Calculated properties

| Compound | Space group | System | Theory | Remark | Result |
|---|---|---|---|---|---|
| bare W(110) vs. amorphous Si3N4 (4.3 nm⁻² NH2, 4.3 nm⁻² NH) | - | initial uptake of HfCl4 after the inhibitor C6H6 (100 Pa; a layer with a one-molecule gap in each cell wherever it stays), precursor pressure at the surface 10 Pa | transition-state theory on r²SCAN+rVV10 (no better than guessing on published processes) | this method missed its lab check on sticking probabilities; first steps on ideal surfaces, not a film's selectivity; one patch of a glass that a learned potential made; the slab has a lower form; this approach missed its lab check on selectivity; uptake on Si3N4 may be too high; uptake on W(110) may be too high | orders of magnitude by which uptake on W(110) is faster than on Si3N4 at 150 °C 0.0; orders of magnitude by which uptake on W(110) is faster than on Si3N4 at 250 °C 0.0; orders of magnitude by which uptake on W(110) is faster than on Si3N4 at 350 °C 0.0 |
| 5-layer stack of WS2 in AbA BcB CbC BcB AbA stacking | - | anion positions in capital letters, lowest atomic plane first | rev-vdW-DF2 | not checked against measurements | lattice constant (fixed at the monolayer value) 3.170 Å; interlayer binding energy per interface 22.71 meV/Å^2; electrostatic potential step Δφ across the slab (vacuum above minus below) 0.0 mV; 2D polarization P_z (+z upward, normal to the layers) 0.000 pC/m |
| gaseous MoCl(PMe3)⁻ | - | anion of: chloro(trimethylphosphine)molybdenum | ωB97M-V//ωB97X-D3(BJ) | - | ground state multiplicity M 5 |
| an isolated pair of neutral V and Rh atoms | - | lowest electronic state found, relative to the separate atoms | scalar-relativistic r²SCAN | not checked against measurements | two-body interaction energy at 0.6 Å separation 970.1 eV; two-body interaction energy at 0.7 Å separation 533.7 eV; two-body interaction energy at 0.8 Å separation 299.4 eV |
| rhodium silicide | Pnma | O diffusing interstitially, slowest direction, parallel to [100] | PBEsol + harmonic transition-state theory on rescaled r²SCAN geometries and vibrations | not checked against measurements; rough, as the barrier is comparable to kT | log10 of the diffusion coefficient in m²/s at 100 °C -25.3; log10 of the diffusion coefficient in m²/s at 400 °C -16.7; log10 of the diffusion coefficient in m²/s at 800 °C -12.7; effective activation energy of diffusivity, −k_B d(ln D)/d(1/T), at 400 °C 1.43 eV; base-10 logarithm of the Arrhenius prefactor for diffusion in m²/s at 400 °C -6.0 |
| bare amorphous InGaZnO4 | - | surface O atom (bonded to Ga, Zn and In; 2.6 Å below the adsorbate-free surface's top heavy atom) beside intact adsorbed RuCp2, coverage 0.86 per nm² | r²SCAN ΔSCF on r²SCAN+rVV10 geometries | its lab check passed, but had no case like this; one small patch, and a learned potential made the glass; a bond of the surface opens | O 1s binding energy (referenced to the vacuum level of the adsorbate-free surface, calibrated to one measured line) 535.97 eV; ΔBE(O 1s) vs. the substrate peak -0.06 eV; initial-state contribution to the O 1s core-level shift relative to the substrate peak 0.01 eV; final-state component of the O 1s CLS (referenced to the substrate line) -0.07 eV |
| germanium | - | substitutional Sr (Sr(Ge)), chemical potentials referenced to the elemental phases | r²SCAN with HSE06 band edges | an unsure finite-size correction; not converged with the cell's size; not checked against measurements | defect formation energy at mid-gap 2.03 eV; thermodynamically stable charge state at E_F = E_VBM + E_g/2 -1 e |
| AlN(10-10), with one F on each top Al and one H on each top N, after adsorbing 6.5 HF per nm² | - | 0.93 nm² cell | r²SCAN+rVV10 | a rebuilt layer, which a real surface needn't reach; from a provisional projection | back-bond strength as mean ICOHP before modification, N–Al bonds that stay intact at surface N bonding to 1 added H -5.67 eV; post-modification mean ICOHP of surviving back bonds to Al at surface N bonded to 1 added H -5.48 eV |
| amorphous 4:2:3 indium-gallium-zinc oxide | - | O atom (bonded to 3 In and 1 Zn at 2.02 to 2.33 Å), undefected host, quenched structure no. 1 | DFT (r2SCAN) | such values missed their lab check; a learned potential made the glass | ¹⁷O quadrupolar coupling constant C_Q -1.79 MHz; EFG tensor asymmetry 0.80 |
| SiHOH/Mo(321) | - | - | RPBE//rev-vdW-DF2 | the same calculation in rev-vdW-DF2 missed its lab check; some starts fell apart, so it may be short-lived | formation energy referenced to gas-phase H2O, SiH4 and H2 -2.28 eV |
| niobium | Im-3m | freestanding nanowire (growth direction [100], diameter 1.32 nm), 25 atoms per unit cell, T = 300 K, transport along the wire axis | PBEsol + non-self-consistent spin-orbit coupling on rescaled r²SCAN geometries | not checked against measurements; functionals differ widely on its moments; the k-mesh may miscount a channel | ballistic conductance at E − E_F = -0.2 eV 23.9 G₀; ballistic conductance at E − E_F = -0.1 eV 27.5 G₀; ballistic conductance at E − E_F = +0.1 eV 25.6 G₀; ballistic conductance at E − E_F = +0.2 eV 22.8 G₀ |
| otherwise H-terminated Si(110) | - | band of the antisymmetric stretch of H bonded to two Si (one mode per cell) at the reacting site after the step SiH2CH3* → SiH* + CH4(g) (at two bonded surface atoms (Si-SiH2CH3 and Si-H)), 1.3 nm² supercell | rev-vdW-DF2 | not checked against measurements; the product may have lower forms | IR intensity per cell with the field normal to the surface 54 km/mol |